{"formula": "intermetallic YCoIn5", "sg": "P4/mmm", "case": "+1.6% uniaxial strain along [001]", "xc": "DFT-r2SCAN", "average transverse strain [%]": -0.416}
{"formula": "Nb2MoSe4Te2", "sg": "P3m1", "case": "-0.5% uniaxial strain along [1-100]", "xc": "r2SCAN+rVV10", "average transverse strain [%]": 0.115}
{"formula": "phosphorus (P)", "sg": "R-3m", "case": "-1.2% uniaxial strain along [0001]", "xc": "HSE06+D3", "average transverse strain [%]": 0.245}
{"formula": "Ta2W4Mo", "sg": "R-3m", "case": "+1.2% uniaxial strain along [0001]", "xc": "DFT-r2SCAN", "average transverse strain [%]": -0.398}